DFT results

| Crystal | Space group | Case | Method | Remark | Result |
|---|---|---|---|---|---|
| In$_{2}$Ga$_{2}$AsP$_{3}$ | P3m1 | using the In$_{2}$Al$_{2}$AsP$_{3}$ cell parameters | r2SCAN | without LO-TO splitting | maximum zone-center phonon frequency (no LO-TO splitting) 364 cm^-1 |
| Pt2AgB | R3m | - | PET-OMat-S (machine-learned potential) | - | formation energy per atom -0.1 eV per atom |
| CsInMo2O8 | P-3m1 | - | r2SCAN | - | volume 20 A^3/atom |
| NbCoCu$_{4}$ | F-43m | - | PBEsol | without LO-TO splitting | maximum zone-center phonon frequency (no LO-TO splitting) 418 cm^-1 |
| In$_{3}$GaAlP$_{5}$ | Imm2 | - | PBEsol | - | K$_{0}$ 74 GPa |
| Al$_{5}$AsSb$_{4}$ | Imm2 | - | PBEsol | - | min. optical phonon freq. at Γ (imag. as negative) 53.67 cm^-1 |
| CsRbLi4As2 | Pmm2 | - | rVV10+SOC | - | K$_{0}$ 20 GPa |
| IrSn$_{2}$ | Fm-3m | - | HSE12 | - | density of states within about 0.2 eV of the Fermi energy 0.326 states/eV per atom; mean magnitude of the group velocity on the Fermi surface 9.413 10⁵ m/s |